Within PBEsol, a film with its surfaces parallel to the (001) planes of AgInSr3 (~11 Å thick ({110} of the parent tetragonal lattice), outermost In replaced by Sn) (remark: doubtful) is found to have a D(E) averaged from about 0.2 eV below to about 0.2 eV above E_F of 0.746 states/eV per atom.
Within optB88-vdW, the (100) facet of tetragonal Fe2Ge2Y (I4/mmm, tetragonal) (3.9 Å thick film) is found to have a D(E) averaged from about 0.2 eV below to about 0.2 eV above E_F of 0.878 states/eV per atom, a spin polarization around the Fermi energy of -34.96 % and a largest on-site spin moment of 1.545 μ_B.
The (100) facet of monoclinic Hf5N5Ti (C2/m, monoclinic) (4.7 Å thick film) was studied in PBEsol, where its D(E) averaged from about 0.2 eV below to about 0.2 eV above E_F equals 0.684 states/eV per atom.
cubic NbTaW2 (Fm-3m, cubic) was studied in PBEsol, where its D(E) averaged from about 0.2 eV below to about 0.2 eV above E_F equals 0.662 states/eV per atom, its Fermi velocity averaged over the Fermi surface equals 7.357 10⁵ m/s, its Hill shear modulus equals 80.69 GPa, its modulus of elasticity (Hill average) equals 219.1 GPa, its C11 equals 396.7 GPa and its C12 equals 185.9 GPa.
Within PBEsol, tetragonal Mo5Nb4W (P4/mmm, tetragonal) is found to have a D(E) averaged from about 0.2 eV below to about 0.2 eV above E_F of 0.589 states/eV per atom, a Hill shear modulus of 103.0 GPa, a modulus of elasticity (Hill average) of 271.2 GPa, a C11 of 437.1 GPa, a C12 of 141.5 GPa and a C13 of 155.2 GPa.
Within HSEsol, hexagonal Hg2U (P6/mmm, hexagonal) is found to have a D(E) averaged from about 0.2 eV below to about 0.2 eV above E_F of 0.333 states/eV per atom, a spin polarization around the Fermi energy of 2.28 % and a largest on-site spin moment of 2.708 μ_B.
A two-dimensional (2D) nanosheet of rhombohedral NiTe (R3m, rhombohedral) (1 monolayer) was studied in r2SCAN+rVV10+SOC, where its D(E) averaged from about 0.2 eV below to about 0.2 eV above E_F equals 0.817 states/eV per atom.
TaWSi4 (P4/mmm) was studied in SOGGA, where its D(E) averaged from about 0.2 eV below to about 0.2 eV above E_F equals 0.210 states/eV per atom.
A sheet of RuTlOCl4 (C2/m) (1 layer) was studied in r2SCAN+rVV10 (remark: doubtful), where its D(E) averaged from about 0.2 eV below to about 0.2 eV above E_F equals 0.421 states/eV per atom.
Within rev-vdW-DF2, the (100) surface of TaPd3 (Pmmn) (4.5 Å film) is found to have a D(E) averaged from about 0.2 eV below to about 0.2 eV above E_F of 0.765 states/eV per atom.
The (11-20) facet of rhombohedral CGaTi2 (R-3m, rhombohedral) (9.1 Å thick film) was studied in r2SCAN+SOC, where its D(E) averaged from about 0.2 eV below to about 0.2 eV above E_F equals 0.650 states/eV per atom.
The (111) surface of Sc2Ni6B (Fm-3m) (17.3 Å film) was studied in LDA, where its D(E) averaged from about 0.2 eV below to about 0.2 eV above E_F equals 0.499 states/eV per atom.
Within r2SCAN, the (10-10) facet of hexagonal Co2Mo (P63/mmc, hexagonal) (4.0 Å thick film) is found to have a D(E) averaged from about 0.2 eV below to about 0.2 eV above E_F of 1.101 states/eV per atom, a spin polarization around the Fermi energy of -41.41 % and a largest on-site spin moment of 1.916 μ_B.
Within HSE06, the (110) surface of Hf2ZnIn (P4/mmm) (8.5 Å film) is found to have a D(E) averaged from about 0.2 eV below to about 0.2 eV above E_F of 0.811 states/eV per atom.
The (100) facet of orthorhombic CuNb2Si2 (Immm, orthorhombic) (7.3 Å thick film) was studied in r2SCAN+SOC, where its D(E) averaged from about 0.2 eV below to about 0.2 eV above E_F equals 0.671 states/eV per atom.
Within HSE06, the (100) surface of Fe5Ir (Cmmm) (6.1 Å film) is found to have a D(E) averaged from about 0.2 eV below to about 0.2 eV above E_F of 0.381 states/eV per atom, a spin polarization around the Fermi energy of -39.18 % and a largest on-site spin moment of 3.281 μ_B.
Within optB86b-vdW, the (10-10) facet of hexagonal InLaPdPt (P63mc, hexagonal) (8.0 Å thick film) is found to have a D(E) averaged from about 0.2 eV below to about 0.2 eV above E_F of 0.569 states/eV per atom.
Within LDA, the (11-20) facet of trigonal AlCNNb (P3m1, trigonal) (8.1 Å thick film) is found to have a D(E) averaged from about 0.2 eV below to about 0.2 eV above E_F of 0.282 states/eV per atom.
Within HSE06, the (111) facet of cubic NSc6Sn2 (Fm-3m, cubic) (10.3 Å thick film) is found to have a D(E) averaged from about 0.2 eV below to about 0.2 eV above E_F of 0.863 states/eV per atom.
The (100) surface of Ti5AlPb2 (I4/mcm) (10.6 Å film) was studied in r2SCAN+SOC, where its D(E) averaged from about 0.2 eV below to about 0.2 eV above E_F equals 1.238 states/eV per atom.
A two-dimensional (2D) nanosheet of tetragonal GeNi5S2 (I4/mmm, tetragonal) (2-layer stack) was studied in r2SCAN+rVV10, where its D(E) averaged from about 0.2 eV below to about 0.2 eV above E_F equals 0.604 states/eV per atom.
Within PBEsol, the (100) surface of Ir2CoZn (I-4m2) (7.4 Å film) (remark: doubtful) is found to have a D(E) averaged from about 0.2 eV below to about 0.2 eV above E_F of 1.200 states/eV per atom, a spin polarization around the Fermi energy of -5.44 % and a largest on-site spin moment of 1.438 μ_B.
The (110) surface of YSc2Ir3 (P4/mmm) (9.1 Å film) was studied in LDA, where its D(E) averaged from about 0.2 eV below to about 0.2 eV above E_F equals 0.569 states/eV per atom.
Within vdW-DF3-opt2, the (110) facet of tetragonal Ag2PdY3 (P4/mmm, tetragonal) (7.5 Å thick film) is found to have a D(E) averaged from about 0.2 eV below to about 0.2 eV above E_F of 0.889 states/eV per atom.
Within r2SCAN, the (10-10) surface of Zr3Ir2AuAl3 (P-62m) (6.3 Å film) is found to have a D(E) averaged from about 0.2 eV below to about 0.2 eV above E_F of 0.791 states/eV per atom.
Within HSEsol, Ti2CoIn (C2/m) is found to have a D(E) averaged from about 0.2 eV below to about 0.2 eV above E_F of 0.575 states/eV per atom.
Within LDA, Ca3Ni2Ga3 (C2/m) is found to have a D(E) averaged from about 0.2 eV below to about 0.2 eV above E_F of 0.507 states/eV per atom.
Within vdW-DF-C09, the (001) facet of monoclinic Fe4Pd2Pt3 (C2/m, monoclinic) (15.3 Å thick film) is found to have a D(E) averaged from about 0.2 eV below to about 0.2 eV above E_F of 0.882 states/eV per atom, a spin polarization around the Fermi energy of -64.14 % and a largest on-site spin moment of 3.215 μ_B.
Within HSE06, the (100) facet of tetragonal As2MnPdSr (I-4m2, tetragonal) (4.2 Å thick film) is found to have a D(E) averaged from about 0.2 eV below to about 0.2 eV above E_F of 0.298 states/eV per atom, a spin polarization around the Fermi energy of -27.02 % and a largest on-site spin moment of 4.031 μ_B.
The (110) surface of In2Te (C2/m) (12.4 Å film) was studied in optB88-vdW, where its D(E) averaged from about 0.2 eV below to about 0.2 eV above E_F equals 0.363 states/eV per atom.
The (100) facet of tetragonal Ag8Ge (I4/mmm, tetragonal) (12.9 Å thick film) was studied in PBEsol, where its D(E) averaged from about 0.2 eV below to about 0.2 eV above E_F equals 0.278 states/eV per atom.
Within r2SCAN, the (100) surface of CaCu2Zn2 (I4/mmm) (4.1 Å film) is found to have a D(E) averaged from about 0.2 eV below to about 0.2 eV above E_F of 0.406 states/eV per atom.